DFT results

PBEsol on r2SCAN+rVV10 geometries run on Al/Nb-substituted BaZrO3 in the perovskite structure (1 Zr-site Al and 1 Zr-site Nb per 8 f.u.), lowest arrangement found, stress-free, space group Pm-3m, pseudocubic axes a ≤ b ≤ c (remark: not checked against measurements) finished: mean Born effective charge of Ba along a = 2.76 e, mean Born effective charge of Ba along b = 2.76 e, mean Born effective charge of Ba along c = 2.76 e, mean Born effective charge of Zr along a = 6.12 e, mean Born effective charge of Zr along b = 6.12 e, mean Born effective charge of Zr along c = 6.12 e
PBEsol on r2SCAN+rVV10 geometries run on Al-doped BaTiO3 perovskite with 1 Al on Ti sites and 1 interstitial hydrogen per 8 f.u., stress-free P1 cell, most stable ordering found, pseudocubic frame with a ≤ b ≤ c (remark: not checked against measurements) finished: mean Born effective charge of Ba along a = 2.77 e, mean Born effective charge of Ba along b = 2.77 e, mean Born effective charge of Ba along c = 2.86 e, mean Born effective charge of Ti along a = 6.54 e, mean Born effective charge of Ti along b = 5.91 e, mean Born effective charge of Ti along c = 5.74 e
PBEsol on r2SCAN+rVV10 geometries run on Ga/Ta-substituted BaTiO3 in the perovskite structure (1 Ti-site Ga and 1 Ti-site Ta per 8 f.u.), most stable configuration found, fully relaxed, monoclinic Cm, pseudocubic a ≤ b ≤ c (remark: not checked against measurements) finished: mean Born effective charge of Ba along a = 2.79 e, mean Born effective charge of Ba along b = 2.79 e, mean Born effective charge of Ba along c = 2.83 e, mean Born effective charge of Ti along a = 6.25 e, mean Born effective charge of Ti along b = 6.25 e, mean Born effective charge of Ti along c = 6.00 e
PBEsol on r2SCAN+rVV10 geometries run on perovskite BaTiO3 with 1 Pb for Ba in 8 formula units, stress-free, space group R3m, pseudocubic axes a ≤ b ≤ c (remark: not checked against measurements) finished: mean Born effective charge of Ba along a = 2.82 e, mean Born effective charge of Ba along b = 2.82 e, mean Born effective charge of Ba along c = 2.82 e, mean Born effective charge of Pb along a = 3.56 e, mean Born effective charge of Pb along b = 3.56 e, mean Born effective charge of Pb along c = 3.56 e